First-principles data

## Cd2HgSe2Te (P3m1, trigonal)
Stillinger-Weber (force field) results
cell volume per atom: 29.6 Å³ per atom

## Rb4CuSi2O7 (P-1, triclinic), neutral O(i), vs. pure elements, 28 atoms/cell
MACE-MPA-0+D3(BJ) (machine-learned potential) results
defect formation energy: 0.61 eV

## scandium molybdenum oxide (Sc2MoO6) (P4_2/mnm, tetragonal), (001) slab, 4.6 Å slab
HSE06 results
computed smallest valence-to-conduction band gap at the same k-point: 3.404 eV

## vanadium molybdenum silicide (VMoSi) (P-62m, hexagonal)
PET-OMat-S (machine-learned potential) results
formation energy from the elements: -0.41 eV per atom

## tantalum niobium vanadium nitride (Ta3NbV2N3) (P1, triclinic)
PBEsol results
cell volume per atom: 12.2 Å³ per atom

## intermetallic Y4HfRh5(110) (P4/mmm, tetragonal), 9.4 Å slab
HSE06 results
computed VBM–CBM gap: 0.00 eV

## indium gallium aluminum sulfide (InGa2AlS6) (C2/c, monoclinic)
r2SCAN results
cell volume per atom: 20.4 Å³ per atom

## intermetallic Ba2AgPd3Zn4 (C222, orthorhombic)
r2SCAN results
mass density: 7.433 g/cm³
mean distance to the closest neighbouring atom: 2.733 angstrom
lattice parameter along the a axis: 6.449 angstrom
b: 10.15 angstrom
cell length c: 6.578 angstrom
mean Ag–neighbor distance (4 nearest neighbors): 2.637 angstrom

## intermetallic Ti4Ru5Ga (P4/mmm, tetragonal), Al(Ga), on 1 of 4 sublattice sites
HISS results
electronic density of states near the Fermi level (within about 0.4 eV): 0.174 states/eV per atom

## manganese palladium oxide (MnPd2O6) (P-31m, trigonal)
PBEsol+DMFT results
computed VBM–CBM gap: 1.55 eV

## copper silicide (Cu2Si) (P-62m, hexagonal)
PET-MAD-S 1.6 (machine-learned potential) results
cell volume per atom: 12.0 Å³ per atom

## In4Ga4SSe7 (Cm), neutral In vacancy (site 2 of 4), 48-atom cell
r2SCAN+D3(BJ) results
average nearest-neighbor outward relaxation at the defect site: -0.413 angstrom
maximum displacement of a host atom from its unrelaxed position: 1.723 angstrom

## LiAgSO4 (I-4), (100) surface, 12.7 Å film
PBEsol results
ionization potential: 6.69 eV

## intermetallic Ti5VAu2 (P-4m2, tetragonal), neutral Au(V), supercell size: 32 atoms
PBEsol results
electronic density of states near the Fermi level (within about 0.4 eV): 1.015 states/eV per atom

## Sc5PSe4(100) (I4/m, tetragonal), 8.5 Å slab
HSE03 results
remark: doubtful: it includes the strain energy of another functional's geometry
surface formation energy: 0.87 J/m²

## intermetallic Rh8Al (I4/mmm, tetragonal)
PBEsol results
electronic density of states near the Fermi level (within about 0.2 eV): 1.439 states/eV per atom
G_VRH: 128.4 GPa
modulus of elasticity (Hill average): 332.6 GPa
c11: 467.4 GPa
c12: 142.2 GPa
c13: 202.0 GPa

## plutonium osmium silicide (PuOs2Si2) (I4/mmm, tetragonal), (100) slab, 8.2 Å slab
PBEsol+SOC results
surface formation energy: 2.55 J/m²

## OsTe2 (Pnnm), (100) surface, 15.8 Å film
r2SCAN results
electron work function: 4.57 eV

## NaInGe2O6 (C2/c), neutral F interstitial, 40-atom cell
r2SCAN+D3(BJ) results
remark: doubtful
computed maximum bandgap in the neighbourhood of the Fermi energy: 1.800 eV

## AuSnSb2 (Cmmm), (100) surface, 11.8 Å film
HSE06 results
electronic density of states near the Fermi level (within about 0.2 eV): 0.418 states/eV per atom

## zirconium niobium carbide (Zr5NbC6) (C2/m, monoclinic), N(C) (site 2 of 2), on 1 of 18 sublattice sites
rev-vdW-DF2 results
electronic density of states near the Fermi level (within about 0.4 eV): 0.240 states/eV per atom

## rubidium magnesium antimonide (RbMg4Sb3) (R-3m, rhombohedral), neutral V(Sb) (8-fold site), supercell size: 32 atoms
optB88-vdW results
remark: doubtful
total spin moment ms of the cell: 1.001 μ_B

## TlPS3(110) (Immm, orthorhombic), 5.1 Å slab
r2SCAN results
computed smallest valence-to-conduction band gap at the same k-point: 2.289 eV

## Mg2Si2PAs3 (C2, monoclinic), Se(P), on 1 of 4 sublattice sites
PBEsol results
ΔE_sub: 0.48 eV

## intermetallic MgCu2Zn10 (P-1, triclinic), neutral Mg(Cu), supercell size: 26 atoms
HSE06 results
electronic density of states near the Fermi level (within about 0.4 eV): 0.273 states/eV per atom

## intermetallic Mg3Sc4Cu (P4/mmm, tetragonal), Cd(Mg) (13-fold site), on 1 of 12 sublattice sites
TM results
electronic density of states near the Fermi level (within about 0.4 eV): 1.003 states/eV per atom

## intermetallic HfNb2Mo (P4/mmm, tetragonal)
vdW-DF3-opt2 results
electronic density of states near the Fermi level (within about 0.4 eV): 1.175 states/eV per atom

## intermetallic Hf2VIn (P4/mmm, tetragonal), Ta(V), on 1 of 8 sublattice sites
HISS results
remark: doubtful: the cells may be in different spin or electronic states, so their differences needn't come from the stated change
electronic density of states near the Fermi level (within about 0.4 eV): 0.469 states/eV per atom

## KGa3 (F222)
PBEsol results
lattice parameter along the a axis: 8.812 angstrom
b: 8.813 angstrom
cell length c: 14.62 angstrom

## intermetallic Nb4W3Mo2(10-10) (P-3m1, trigonal), 7.8 Å slab
HSE06 results
computed VBM–CBM gap: 0.00 eV

## intermetallic Nb2Mn3Rh (P6_3/mmc, hexagonal), neutral V(Mn), supercell size: 36 atoms
r2SCAN results
maximum displacement of a host atom from its unrelaxed position: 0.095 angstrom

## intermetallic Au6CuInSn8 (P-3m1, trigonal), Bi(Sn) (site 2 of 4), on 1 of 24 sublattice sites
LDA results
remark: doubtful: it includes the strain energy of another functional's geometry
ΔE_sub: 0.44 eV